DFT results

Na5LiS6 (Amm2), biaxially strained by -2.25% in the (001) plane by r2SCAN => electron effective mass 0.35 electron masses
Mg3Cd2Zn3O8 (P3m1), uniaxial strain ∥ [1-100]: -1.5% by PBE => electron effective mass 0.19 electron masses
ordered In0.5Al0.5Sb (P3m1), uniaxial strain ∥ [11-20]: +1% by r2SCAN => electron effective mass 0.11 electron masses
SrCaZrTiO6 (P-42c), +2% [001] uniaxial strain, lateral dimensions fixed by LDA => electron effective mass 1.09 electron masses
elpasolite-type Cs2AgInF6, uniaxial strain ∥ [001]: -1.5% by GLLB-SC => electron effective mass 0.50 electron masses
SiGe (Cm) by PBEsol (remark: doubtful) => electron effective mass 0.25 electron masses
Al4PAs3 (Pmm2) by TPSS => electron effective mass 0.30 electron masses
Bi2S3, sheet, +6% uniaxial strain along a shortest lattice vector, other dimensions held by PBE => electron effective mass 0.15 electron masses
RbAlPBr (Cc), biaxially strained by +0.5% in the (100) plane by vdW-DF-C09 (remark: doubtful) => electron effective mass 0.28 electron masses
Hg2Mg3S4Se (R3m), +2% biaxial strain in (0001), no Poisson relaxation by PW91 => electron effective mass 0.10 electron masses
LuIn2GaO6 (R3) by vdW-DF-cx => electron effective mass 0.23 electron masses
ordered Hf0.5Zr0.5S2, 2D sheet, fixed HfTiS4 cell by optB86b-vdW (remark: doubtful) => electron effective mass 0.36 electron masses
ordered InTe0.5Se0.5 (Cm), biaxially strained by -3.6% in the (001) plane by PBE+D3(BJ) => electron effective mass 0.10 electron masses
ordered AlP0.75As0.25 (P-4m2), +2.25% biaxial strain in (001), no Poisson relaxation by PBE (remark: doubtful) => electron effective mass 0.35 electron masses
GeHf2O6 (C222), biaxially strained by -1% in the (100) plane by PBE => electron effective mass 0.65 electron masses
Sr2OSe (R-3m), fixed Sr2OTe cell by r2SCAN => electron effective mass 0.31 electron masses
NaBiZr2O6 (P4mm) by revTPSS => electron effective mass 0.97 electron masses
Rh2O3(II)-type indium oxide, biaxially strained by +0.5% in the (001) plane by PBE => electron effective mass 0.12 electron masses; vs measured: unstrained In2O3 (Ia-3): electron mass 0.3 m_e (crystalline)
ordered Ga1.5Al0.5O3 (Cm), biaxially strained by +0.5% in the (100) plane by RPBE => electron effective mass 0.27 electron masses
MoSeS (P-6m2), +1.5% biaxial strain in the (0001) plane by RPBE => electron effective mass 0.76 electron masses
KAs4O6I (P6/mmm) by PBEsol => electron effective mass 0.38 electron masses
Na2Cd3Se4 (P-43m) by PBE+D3(BJ) => electron effective mass 0.12 electron masses
Mg2Sn3O8 (P63mc) by r2SCAN+rVV10 => electron effective mass 0.29 electron masses
InPS3 (C2/m), fixed AgPS3 cell by rev-vdW-DF2 => electron effective mass 1.26 electron masses